Simulation summary

Compound & Symmetry & Case & Theory & Remark & Result & experimental value \\
\hline
CaTi2Pt2 & I4/mmm & on the lattice of CaZr2Pt2 & LDA (VWN) & - & density of states within about 0.2 eV of the Fermi level 0.724 states/eV per atom & - \\
monoclinic VW$_{2}$ & C2/m & - & vdW-DF3-opt1 & - & density of states within about 0.2 eV of the Fermi level 0.509 states/eV per atom & - \\
trigonal ordered VS$_{1.5}$Te$_{0.5}$ & P3m1 & - & HSE06 hybrid DFT & - & density of states within about 0.2 eV of the Fermi level 0.181 states/eV per atom; spin polarisation near the Fermi level 54.55 %; largest spin moment on one atom 1.635 μB & - \\
GaAl3N3As & P3m1 & - & GGA-PBEsol & - & density of states within about 0.2 eV of the Fermi level 0.152 states/eV per atom & - \\
cubic HfPdCu$_{4}$ & F$\bar{4}$3m & - & SOGGA11 & - & density of states within about 0.2 eV of the Fermi level 0.533 states/eV per atom & - \\
hexagonal ScP & P6$_{3}$/mmc & - & HSE06 hybrid DFT & - & density of states within about 0.2 eV of the Fermi level 0.081 states/eV per atom & - \\
orthorhombic Ti$_{2}$VSi$_{3}$ & Amm2 & (100)-plane biaxial strain: +0.8% & GGA-PBEsol & - & density of states within about 0.2 eV of the Fermi level 0.669 states/eV per atom; energy relative to the unstrained cell 1.138 meV/atom; mean in-plane stress, positive in tension 1.476 GPa & - \\
hexagonal CuHfSn & P6$_{3}$mc & in the CuTiSn lattice & WC & - & density of states within about 0.2 eV of the Fermi level 0.310 states/eV per atom & - \\
D03 Fe$_{3}$Si & - & - & r²SCAN+rVV10 & - & density of states within about 0.2 eV of the Fermi level 0.707 states/eV per atom; mean Fermi velocity 4.143 10⁵ m/s; spin polarisation near the Fermi level -41.06 %; largest spin moment on one atom 2.651 μB & ordered moment 2.2 μB (DO3, for Fe, B site) \\
hexagonal Mo$_{4}$AlSnC$_{2}$ & P$\bar{6}$m2 & - & r²SCAN+SOC & - & density of states within about 0.2 eV of the Fermi level 0.664 states/eV per atom & - \\
HfTiC2 & Pmmn & - & SG4 & - & density of states within about 0.2 eV of the Fermi level 0.149 states/eV per atom & - \\
rhombohedral RuAgBi$_{2}$O$_{6}$ & R3 & - & GGA-PBEsol & - & density of states within about 0.2 eV of the Fermi level 0.521 states/eV per atom; spin polarisation near the Fermi level -14.95 %; shear modulus (Hill average) 21.65 GPa; Young's modulus (Hill average) 59.42 GPa; elastic constant C11 160.2 GPa; elastic constant C12 127.0 GPa & - \\
hexagonal LaIr & P6$_{3}$/mmc & - & optB88-vdW & - & density of states within about 0.2 eV of the Fermi level 0.462 states/eV per atom; mean Fermi velocity 4.435 10⁵ m/s & - \\
NiAs-type NbS & - & (10$\bar{1}$0)-plane biaxial strain: +3% & AM05 & - & density of states within about 0.2 eV of the Fermi level 0.669 states/eV per atom; mean Fermi velocity 5.150 10⁵ m/s; energy relative to the unstrained cell 26.17 meV/atom; mean in-plane stress, positive in tension 9.161 GPa & - \\
monoclinic ZrV$_{2}$S$_{2}$Se$_{4}$ & C2/m & - & DFT-LDA & - & density of states within about 0.2 eV of the Fermi level 0.601 states/eV per atom; spin polarisation near the Fermi level 25.00 %; largest spin moment on one atom 0.714 μB & - \\
V2WSi2 & P4/mbm & - & rev-vdW-DF2 & doubtful: the average over energy may be far from the value at the Fermi level itself, and can even change the other way & density of states within about 0.2 eV of the Fermi level 0.794 states/eV per atom & - \\
cubic TiTaMnNi & F$\bar{4}$3m & (001)-plane biaxial strain: +1% & HSE06 hybrid DFT & - & density of states within about 0.2 eV of the Fermi level 0.837 states/eV per atom; mean Fermi velocity 3.386 10⁵ m/s; energy relative to the unstrained cell 1.535 meV/atom; mean in-plane stress, positive in tension 2.289 GPa & - \\
orthorhombic WMoRhCu & Pmmm & - & DFT-LDA & - & density of states within about 0.2 eV of the Fermi level 0.920 states/eV per atom; mean Fermi velocity 3.707 10⁵ m/s & - \\
RuAl & P2/m & - & HSE06 hybrid DFT & - & density of states within about 0.2 eV of the Fermi level 0.317 states/eV per atom & - \\
tetragonal CaCuCN & P4/nmm & - & HSE06 hybrid DFT & - & density of states within about 0.2 eV of the Fermi level 0.290 states/eV per atom & - \\
trigonal Y$_{3}$AsS$_{2}$ & P$\bar{3}$m1 & - & BEEF-vdW & - & density of states within about 0.2 eV of the Fermi level 0.392 states/eV per atom & - \\
orthorhombic TiNbRh$_{4}$Al$_{2}$ & Pmm2 & - & r2SCAN meta-GGA & doubtful: the average over energy may be far from the value at the Fermi level itself, and can even change the other way & density of states within about 0.2 eV of the Fermi level 0.666 states/eV per atom & - \\
tetragonal Ba$_{2}$MnZn$_{2}$Sb$_{2}$O$_{2}$ & I4/mmm & - & GGA-PBEsol & - & density of states within about 0.2 eV of the Fermi level 0.121 states/eV per atom; spin polarisation near the Fermi level -30.20 %; shear modulus (Hill average) 32.37 GPa; Young's modulus (Hill average) 82.59 GPa; elastic constant C11 116.0 GPa; elastic constant C12 69.16 GPa & - \\
orthorhombic TaTiSi$_{2}$ & Pmn2$_{1}$ & in the ZrTiSi$_{2}$ lattice & r2SCAN meta-GGA & - & density of states within about 0.2 eV of the Fermi level 0.535 states/eV per atom & - \\
rhombohedral Ba$_{2}$PdCu & R3m & - & DFT-LDA & - & density of states within about 0.2 eV of the Fermi level 0.898 states/eV per atom & - \\
tetragonal ordered Pd$_{4}$Te$_{0.5}$S$_{0.5}$ & P$\bar{4}$ & - & r2SCAN meta-GGA & - & density of states within about 0.2 eV of the Fermi level 0.458 states/eV per atom & - \\
cubic MoIr$_{7}$ & Fm$\bar{3}$m & - & rSCAN & - & density of states within about 0.2 eV of the Fermi level 0.792 states/eV per atom & - \\
tetragonal ScAg$_{5}$Si & P4/mmm & - & DFT-LDA & - & density of states within about 0.2 eV of the Fermi level 0.496 states/eV per atom & - \\
orthorhombic NbTi$_{3}$C$_{4}$ & Cmmm & - & LDA+SOC & - & density of states within about 0.2 eV of the Fermi level 0.263 states/eV per atom & - \\
trigonal RhPtNiAl$_{3}$ & P3m1 & (0001) biaxial strain, ε$_{∥}$ = -4.5%, ε$_{⊥}$ = 0 & GGA-PBEsol & - & density of states within about 0.2 eV of the Fermi level 0.479 states/eV per atom; Drude plasma energy (mean over directions) 6.378 eV; Drude plasma energy (in the basal plane) 6.325 eV; Drude plasma energy (along c) 6.483 eV; resistivity times mean free path, ρλ (mean over directions) 8.541 10⁻¹⁶ Ω m²; resistivity times mean free path, ρλ (in the basal plane) 8.783 10⁻¹⁶ Ω m² & - \\
orthorhombic VMo & Cmmm & - & N12-SX & - & density of states within about 0.2 eV of the Fermi level 0.670 states/eV per atom; mean Fermi velocity 6.809 10⁵ m/s & - \\
tetragonal Pd$_{5}$SnAs & P4/mmm & - & rVV10 & - & density of states within about 0.2 eV of the Fermi level 0.504 states/eV per atom & - \\